compound & space group & system & theory & remark & conduction band minimum below the vacuum level [eV] \\
\hline
orthorhombic Zn$_2$HgMg$_2$Te$_5$(100) surface & Imm2 & 8.9 Å film & HSE06 & - & 3.38 \\
monoclinic V$_3$Se$_4$(010) surface & C2/m & 8.3 Å film & r2SCAN & not the ground state; doubtful & 4.96 \\
SiTe2 & P21/c & sheet, 1 layer & r²SCAN+rVV10 & - & 3.68 \\
monoclinic Al$_2$InP$_2$As(010) surface & Cm & 6.0 Å film & PBEsol & - & 4.98 \\
Zn2OS & I-42d & (110) surface, 5.2 Å film & r²SCAN+rVV10 & - & 3.89 \\
cubic GaRbCs$_2$F$_6$(110) surface & Fm$\bar{3}$m & 12.9 Å film & rev-vdW-DF2 & - & 2.09 \\
monoclinic TlCaI$_3$ & P2$_1$/m & 2D form, 4 layers & r²SCAN+rVV10 & - & 2.62 \\
orthorhombic Si$_2$Se & Cmcm & 2D form, 2 layers & HSEsol & - & 4.56 \\
monoclinic BiCa$_2$F(001) surface & P2$_1$/c & 10.3 Å film & r²SCAN+SOC & - & 2.29 \\
tetragonal MgNaSb(101) surface & P4/nmm & 11.8 Å film & r2SCAN & - & 3.95 \\
Sn2HfF8 & C2/m & sheet, 2 layers & rVV10 & - & 2.28 \\
orthorhombic Mg$_2$SrO$_3$(010) surface & Immm & 4.1 Å film & r2SCAN & - & 1.46 \\